Relaxed structures from a DFT study of AlP (F-43m); in tension along [110]

They can include metastable forms, forms that only their symmetry keeps from distorting, and reference structures, such as a clean host or a free molecule. Many lattices were held, and may come from another functional.

The crystal (AlP), relaxed in r2SCAN with its tensile strain held at 1% and its other strains free:
{"group": "Imm2", "cell": {"a": 3.87, "b": 3.909, "c": 5.447}, "sites": [["Al", "2b", 0, 0.5, 0.9993], ["P", "2a", 0, 0, 0.7507]]}

The crystal (AlP), relaxed in r2SCAN with its tensile strain held at 2.5% and its other strains free:
{"group": "Imm2", "cell": {"a": 3.869, "b": 3.968, "c": 5.408}, "sites": [["Al", "2a", 0, 0, 0.9982], ["P", "2b", 0, 0.5, 0.7518]]}

The crystal (AlP), relaxed in r2SCAN with its tensile strain held at 5% and its other strains free:
{"group": "Imm2", "cell": {"a": 3.87, "b": 4.064, "c": 5.335}, "sites": [["Al", "2a", 0, 0, 0.9965], ["P", "2b", 0, 0.5, 0.7535]]}

The crystal (AlP), relaxed in r2SCAN with its tensile strain held at 7.5% and its other strains free:
{"group": "Imm2", "cell": {"a": 3.869, "b": 4.161, "c": 5.262}, "sites": [["Al", "2b", 0, 0.5, 0.9948], ["P", "2a", 0, 0, 0.7552]]}

The crystal (AlP), relaxed in r2SCAN with its tensile strain held at 10% and its other strains free:
{"group": "Imm2", "cell": {"a": 3.872, "b": 4.258, "c": 5.182}, "sites": [["Al", "2b", 0, 0.5, 0.9933], ["P", "2a", 0, 0, 0.7567]]}

The crystal (AlP), relaxed in r2SCAN with its tensile strain held at 12.5% and its other strains free:
{"group": "Imm2", "cell": {"a": 3.874, "b": 4.355, "c": 5.101}, "sites": [["Al", "2a", 0, 0, 0.9917], ["P", "2b", 0, 0.5, 0.7583]]}

The crystal (AlP), relaxed in r2SCAN with its tensile strain held at 15% and its other strains free:
{"group": "Imm2", "cell": {"a": 3.877, "b": 4.451, "c": 5.016}, "sites": [["Al", "2a", 0, 0, 0.9902], ["P", "2b", 0, 0.5, 0.7598]]}

The crystal (AlP), relaxed in r2SCAN with its tensile strain held at 17.5% and its other strains free:
{"group": "Imm2", "cell": {"a": 3.88, "b": 4.548, "c": 4.928}, "sites": [["Al", "2a", 0, 0, 0.9886], ["P", "2b", 0, 0.5, 0.7614]]}

The crystal (AlP), relaxed in r2SCAN with its tensile strain held at 20% and its other strains free:
{"group": "Imm2", "cell": {"a": 3.882, "b": 4.645, "c": 4.835}, "sites": [["Al", "2a", 0, 0, 0.9868], ["P", "2b", 0, 0.5, 0.7632]]}

The crystal (AlP), relaxed in r2SCAN with its tensile strain held at 22.5% and its other strains free:
{"group": "Imm2", "cell": {"a": 3.884, "b": 4.742, "c": 4.739}, "sites": [["Al", "2a", 0, 0, 0.9849], ["P", "2b", 0, 0.5, 0.7651]]}

The crystal (AlP), relaxed in r2SCAN with its tensile strain held at 25% and its other strains free:
{"group": "Imm2", "cell": {"a": 3.883, "b": 4.838, "c": 4.637}, "sites": [["Al", "2a", 0, 0, 0.9826], ["P", "2b", 0, 0.5, 0.7674]]}

The crystal (AlP), relaxed in r2SCAN with its tensile strain held at 30% and its other strains free:
{"group": "Imm2", "cell": {"a": 3.86, "b": 5.032, "c": 4.344}, "sites": [["Al", "2a", 0, 0, 0.9722], ["P", "2b", 0, 0.5, 0.7778]]}

The crystal (AlP), relaxed in r2SCAN with its tensile strain held at 27.5% and its other strains free:
{"group": "Imm2", "cell": {"a": 3.875, "b": 4.935, "c": 4.505}, "sites": [["Al", "2a", 0, 0, 0.9785], ["P", "2b", 0, 0.5, 0.7715]]}

The crystal (AlP), relaxed in PBEsol with its tensile strain held at 1% and its other strains free:
{"group": "Imm2", "cell": {"a": 3.869, "b": 3.908, "c": 5.445}, "sites": [["Al", "2b", 0, 0.5, 0.9992], ["P", "2a", 0, 0, 0.7508]]}

The crystal (AlP), relaxed in PBEsol with its tensile strain held at 2.5% and its other strains free:
{"group": "Imm2", "cell": {"a": 3.867, "b": 3.966, "c": 5.402}, "sites": [["Al", "2b", 0, 0.5, 0.998], ["P", "2a", 0, 0, 0.752]]}

The crystal (AlP), relaxed in PBEsol with its tensile strain held at 5% and its other strains free:
{"group": "Imm2", "cell": {"a": 3.867, "b": 4.063, "c": 5.326}, "sites": [["Al", "2a", 0, 0, 0.9962], ["P", "2b", 0, 0.5, 0.7538]]}

The crystal (AlP), relaxed in PBEsol with its tensile strain held at 7.5% and its other strains free:
{"group": "Imm2", "cell": {"a": 3.868, "b": 4.16, "c": 5.244}, "sites": [["Al", "2a", 0, 0, 0.9943], ["P", "2b", 0, 0.5, 0.7557]]}

The crystal (AlP), relaxed in PBEsol with its tensile strain held at 10% and its other strains free:
{"group": "Imm2", "cell": {"a": 3.87, "b": 4.257, "c": 5.156}, "sites": [["Al", "2a", 0, 0, 0.9924], ["P", "2b", 0, 0.5, 0.7576]]}

The crystal (AlP), relaxed in PBEsol with its tensile strain held at 12.5% and its other strains free:
{"group": "Imm2", "cell": {"a": 3.872, "b": 4.353, "c": 5.062}, "sites": [["Al", "2a", 0, 0, 0.9906], ["P", "2b", 0, 0.5, 0.7594]]}

The crystal (AlP), relaxed in PBEsol with its tensile strain held at 15% and its other strains free:
{"group": "Imm2", "cell": {"a": 3.876, "b": 4.45, "c": 4.961}, "sites": [["Al", "2a", 0, 0, 0.9885], ["P", "2b", 0, 0.5, 0.7615]]}

The crystal (AlP), relaxed in PBEsol with its tensile strain held at 17.5% and its other strains free:
{"group": "Imm2", "cell": {"a": 3.88, "b": 4.547, "c": 4.849}, "sites": [["Al", "2a", 0, 0, 0.9863], ["P", "2b", 0, 0.5, 0.7637]]}

The crystal (AlP), relaxed in PBEsol with its tensile strain held at 22.5% and its other strains free:
{"group": "Imm2", "cell": {"a": 3.876, "b": 4.74, "c": 4.509}, "sites": [["Al", "2a", 0, 0, 0.9765], ["P", "2b", 0, 0.5, 0.7735]]}

The crystal (AlP), relaxed in PBEsol with its tensile strain held at 20% and its other strains free:
{"group": "Imm2", "cell": {"a": 3.881, "b": 4.644, "c": 4.696}, "sites": [["Al", "2a", 0, 0, 0.9823], ["P", "2b", 0, 0.5, 0.7677]]}

The crystal (AlP), relaxed in RPBE with its tensile strain held at 1% and its other strains free:
{"group": "Imm2", "cell": {"a": 3.917, "b": 3.957, "c": 5.515}, "sites": [["Al", "2a", 0, 0, 0.9993], ["P", "2b", 0, 0.5, 0.7507]]}

The crystal (AlP), relaxed in RPBE with its tensile strain held at 2.5% and its other strains free:
{"group": "Imm2", "cell": {"a": 3.916, "b": 4.016, "c": 5.476}, "sites": [["Al", "2a", 0, 0, 0.9983], ["P", "2b", 0, 0.5, 0.7517]]}

The crystal (AlP), relaxed in RPBE with its tensile strain held at 5% and its other strains free:
{"group": "Imm2", "cell": {"a": 3.915, "b": 4.113, "c": 5.408}, "sites": [["Al", "2b", 0, 0.5, 0.9967], ["P", "2a", 0, 0, 0.7533]]}

The crystal (AlP), relaxed in RPBE with its tensile strain held at 7.5% and its other strains free:
{"group": "Imm2", "cell": {"a": 3.915, "b": 4.211, "c": 5.337}, "sites": [["Al", "2b", 0, 0.5, 0.9951], ["P", "2a", 0, 0, 0.7549]]}

The crystal (AlP), relaxed in RPBE with its tensile strain held at 10% and its other strains free:
{"group": "Imm2", "cell": {"a": 3.916, "b": 4.309, "c": 5.264}, "sites": [["Al", "2a", 0, 0, 0.9937], ["P", "2b", 0, 0.5, 0.7563]]}

The crystal (AlP), relaxed in RPBE with its tensile strain held at 12.5% and its other strains free:
{"group": "Imm2", "cell": {"a": 3.917, "b": 4.407, "c": 5.188}, "sites": [["Al", "2b", 0, 0.5, 0.9923], ["P", "2a", 0, 0, 0.7577]]}

The crystal (AlP), relaxed in RPBE with its tensile strain held at 15% and its other strains free:
{"group": "Imm2", "cell": {"a": 3.919, "b": 4.505, "c": 5.108}, "sites": [["Al", "2b", 0, 0.5, 0.9909], ["P", "2a", 0, 0, 0.7591]]}

The crystal (AlP), relaxed in RPBE with its tensile strain held at 17.5% and its other strains free:
{"group": "Imm2", "cell": {"a": 3.92, "b": 4.603, "c": 5.024}, "sites": [["Al", "2a", 0, 0, 0.9894], ["P", "2b", 0, 0.5, 0.7606]]}

The crystal (AlP), relaxed in RPBE with its tensile strain held at 20% and its other strains free:
{"group": "Imm2", "cell": {"a": 3.922, "b": 4.701, "c": 4.935}, "sites": [["Al", "2b", 0, 0.5, 0.9878], ["P", "2a", 0, 0, 0.7622]]}

The crystal (AlP), relaxed in RPBE with its tensile strain held at 22.5% and its other strains free:
{"group": "Imm2", "cell": {"a": 3.923, "b": 4.799, "c": 4.841}, "sites": [["Al", "2b", 0, 0.5, 0.986], ["P", "2a", 0, 0, 0.764]]}

The crystal (AlP), relaxed in RPBE with its tensile strain held at 27.5% and its other strains free:
{"group": "Imm2", "cell": {"a": 3.911, "b": 4.995, "c": 4.556}, "sites": [["Al", "2a", 0, 0, 0.9779], ["P", "2b", 0, 0.5, 0.7721]]}

The crystal (AlP), relaxed in RPBE with its tensile strain held at 25% and its other strains free:
{"group": "Imm2", "cell": {"a": 3.92, "b": 4.897, "c": 4.715}, "sites": [["Al", "2a", 0, 0, 0.9828], ["P", "2b", 0, 0.5, 0.7672]]}
